Calculated properties

We ran ωB97X-D3(BJ) on the reactant complex of the gas-phase reaction MoO2Br2 + Si(CH3)(OSiH3)3 → MoO(OSi(OSiH3)3)(CH3)Br2 (singlet; second reactant: a molecular model of a methyl; surface modeled: a low-k organosilicate) and found that its length of the Si–C bond that is cleaved in the reaction is 1.84 Å, its MBO of the Si–C bond that breaks in the reaction is 1.26, its distance between the Mo and C atoms that become bonded in the reaction is 4.05 Å, its Mayer bond order of the Mo–C bond formed in the reaction is 0.00, its distance between the Si and O atoms that become bonded in the reaction is 3.03 Å and its Mayer bond order of the Si–O bond formed in the reaction is 0.00. When the first transition state in the aqueous cleavage of the Si-C bond of Si(OSiH3)(OH)2-CH3 (a cluster model of a low-k organosilicate) by HF (3 further explicit waters, etchant at 1 mol/L, associative path; at this point: Si-F forms and 4 H transfers) is calculated with B3LYP-D4/C-PCM, the Si–C distance to the leaving group is 1.845 Å, the modulus of the imaginary frequency ωi is 167 cm^-1, the forming Si–F bond distance is 2.407 Å and the ∠(incoming group···central atom–leaving group) is 89 degrees. When the second transition state in the aqueous cleavage of the Si-C bond of Si(OH)3-C2H5 (a cluster model of a low-k film, as made or after a plasma) by HF (3 further explicit waters, etchant at 1 mol/L, associative path; at this point: Si-C breaks and H transfer) is calculated with B3LYP-D4/C-PCM, the Si–C distance to the leaving group is 2.140 Å and the modulus of the imaginary frequency ωi is 1332 cm^-1. We ran B3LYP-D4/C-PCM on Si(OSiH3)2(OH)–CH3 in an aqueous environment (before reaction begins at the bond denoted by the dash) and found that its Si–C distance to the leaving group is 1.836 Å. We ran ωB97X-D3(BJ) on the activated complex in the gas-phase reaction between Al(CH3)3 and cyclic CH2SiH2CH2SiH2 yielding Al(CH2SiH2CH2SiH2CH3)(CH3)2 (singlet path; second reactant: a molecular model of a carbosilane ring of two Si; surface modeled: a low-k organosilicate) and found that its forming Si–C bond length is 2.27 Å and its Si–C Mayer bond order (forming bond) is 0.52. We ran ωB97X-D3(BJ) on the transition state of the gas-phase reaction HfCpCl3 + SiF(OSiH3)3 → HfCl3F + Si(OSiH3)3(cyclo[CHCHCHCHCH]) (singlet path; second reactant: a molecular model of a fluoride; surface modeled: silica) and found that its forming Si–C bond length is 2.28 Å and its Si–C Mayer bond order (forming bond) is 0.44.